Simulation summary

[PBEsol on HSE06 geometries] polar orthorhombic hafnium(IV) oxide (#29), W substituting for Hf, charge -2, spin 1, about C1 symmetry, nucleus: O with 3 Hf at 2.12 to 2.24 Å and 1 W at 2.20 Å, 2.2 Å from the atom with the most spin (remark: this charge is never the stable one; the electron may be partly the host's own): ¹⁷O A_iso = -4.29 MHz, A_dip(¹⁷O) (A∥ = A_iso + 2A_dip) = 2.28 MHz, e²qQ/h for ¹⁷O = 1.38 MHz, atomic spin population (Voronoi partitioning) = 0.079 electrons